DFT-r2SCAN gives orthorhombic ZrTaC2(010) [Pmmn, orthorhombic] (9.1 Å film) a density of states within about 0.2 eV of the Fermi level of 0.191 states/eV per atom.
DFT-HSE06 gives trigonal YSc2S3(10-10) [P-3m1, trigonal] (9.6 Å film) (remark: doubtful: it includes the strain energy of another functional's geometry) a surface energy of 1.1 J/m².
DFT-PBEsol gives a Fe_Co center in tetragonal CaCo2BP [I4mm, tetragonal] (1 in 10) a density of states within about 0.4 eV of the Fermi level of 0.443 states/eV per atom.
DFT-PBEsol predicts that tetragonal VSnO4 [I41md, tetragonal] has a formation energy of -2.0 eV per atom.
DFT-PBEsol predicts that Mg3AuAg2 [P4/mmm] has a lowest optical phonon at the zone centre (negative if imaginary) of 69.66 cm⁻¹.
DFT (LDA) gives tetragonal V5Cr4(110) [I4/mmm, tetragonal] (18.4 Å film) a work function of 5.1 eV.
PET-MAD-S 1.6 (machine-learned potential) gives La2Cu3ZnSn4 [P-4m2] a volume of 22 Å³ per atom.
DFT-r2SCAN predicts that a slab model of the (100) surface of SrZn2As2 (about 8 Å thick (on the ordered crystal's own axes), with Bi for the outermost As) has a calculated band gap of 0.0 eV.
DFT-r2SCAN predicts that Ag4Zn5 [I4/mmm] has a lattice constant a of 8.280 Å and a lattice constant c of 4.052 Å.
r²SCAN+SOC predicts that a neutral W_Ta center (site 2 of 2) in monoclinic Ta2W3MoN6 [Cm, monoclinic] (36-atom cell) has a density of states within about 0.4 eV of the Fermi level of 0.461 states/eV per atom.
r²SCAN+SOC gives a Ca_Y center (next to 1 Sc, 8 Y and 4 Zn) in tetragonal Y2ScZn [P4mm, tetragonal] (1 in 16) a density of states within about 0.4 eV of the Fermi level of 1.174 states/eV per atom.
DFT-r2SCAN gives monoclinic CaCu12 [C2/m, monoclinic] a lattice constant a of 9.664 Å, a lattice constant b of 8.396 Å and a lattice constant c of 4.786 Å.
DFT (LDA) predicts that orthorhombic RuNiSi(001) [Pnma, orthorhombic] (10.4 Å film) has a density of states within about 0.2 eV of the Fermi level of 0.977 states/eV per atom.
HISS gives a sheet of GeP [R-3m] (2 layers) an ionization energy of 5.9 eV.
DFT-HSE06 gives tetragonal La5SiTe4(100) [I4/m, tetragonal] (10.0 Å film) (remark: doubtful) a density of states within about 0.2 eV of the Fermi level of 0.382 states/eV per atom.
r²SCAN+SOC gives orthorhombic Ti5Ru6Sb(001) [Immm, orthorhombic] (19.6 Å film) (remark: doubtful: it includes the strain energy of another functional's geometry) a surface energy of 2.9 J/m².